DFT results

Formula  Space group  System  Method  Nearest-neighbour Co–P distance, charge state +1 [Å]  off-center displacement of Co (charge state +1) [Å]  Nearest-neighbour Co–P distance, charge state 0 [Å]  off-center displacement of Co (charge state 0) [Å]  Nearest-neighbour Co–P distance, charge state -1 [Å]  off-center displacement of Co (charge state -1) [Å]
Ga3AlP4  P-43m  Co on Al's site, an ordered alloy  r²SCAN  2.20  0.05  2.24  0.00  2.27  0.00